{"formula": "Ag2BaSe2", "sg": "I4/mmm, #139", "xc": "DFT (PBEsol)", "density ρ [g/cc]": 7.142, "mean distance to the closest neighbouring atom [Å]": 2.861, "lattice parameter a [Å]": 4.148, "cell parameter along the c axis [Å]": 13.81, "average nearest-neighbor distance at the 4-coordinate Ag site [Å]": 2.732}
{"formula": "ScCuF2I2", "sg": "P4mm, #99", "xc": "PBE+D3(BJ)", "density ρ [g/cc]": 5.201, "mean distance to the closest neighbouring atom [Å]": 2.335, "lattice parameter a [Å]": 3.866, "cell parameter along the c axis [Å]": 8.552, "average distance from the I site to the atoms in its nearest-neighbour shell [Å]": 2.760}
{"formula": "LiF (lithium fluoride)", "sg": "I4/mmm, #139", "xc": "rev-vdW-DF2", "density ρ [g/cc]": 2.015, "mean distance to the closest neighbouring atom [Å]": 1.950, "lattice parameter a [Å]": 2.756, "average nearest-neighbor distance at the 5-coordinate F site [Å]": 1.970, "expt.": "LiF (Fm-3m): density 2.638 g/cm³ (single crystal, 298 K)"}
{"formula": "rock-salt scandium antimonide", "case": "-1% uniaxial strain along [001]", "xc": "DFT-LDA", "density ρ [g/cc]": 5.861, "mean distance to the closest neighbouring atom [Å]": 2.848, "shortest Sb–neighbor distance in the first coordination shell [Å]": 2.848, "distance from Sb to its farthest first-shell neighbor [Å]": 2.880, "average strain perpendicular to the loading direction [%]": 0.117}
{"formula": "V2S5", "sg": "Cmmm", "xc": "DFT (PBE)", "density ρ [g/cc]": 2.830, "mean distance to the closest neighbouring atom [Å]": 2.270, "lattice parameter a [Å]": 4.618, "cell parameter along the b axis [Å]": 14.76, "cell parameter along the c axis [Å]": 4.513, "average nearest-neighbor distance at the 2-coordinate S site [Å]": 2.293, "expt.": "V2S5 (phase not stated): density 3 g/cm³ (288 to 298 K)"}
{"formula": "HgSr", "sg": "Pm-3m, #221", "xc": "DFT (PBEsol)", "density ρ [g/cc]": 7.854, "lattice parameter a [Å]": 3.935, "expt.": "a = 3.955 Å (B2)"}
{"formula": "AuIn2Sn2", "sg": "I4mm", "xc": "DFT (PBEsol)", "density ρ [g/cc]": 9.240, "mean distance to the closest neighbouring atom [Å]": 3.107, "lattice parameter a [Å]": 3.315, "cell parameter along the c axis [Å]": 21.71, "average nearest-neighbor distance at the 14-coordinate Au site [Å]": 3.252}
{"formula": "Zn4Te2SSe", "sg": "P1, #1", "xc": "DFT (PBEsol)", "density ρ [g/cc]": 5.406, "mean distance to the closest neighbouring atom [Å]": 2.442, "lattice parameter a [Å]": 8.169, "cell parameter along the b axis [Å]": 8.169, "cell parameter along the c axis [Å]": 9.140}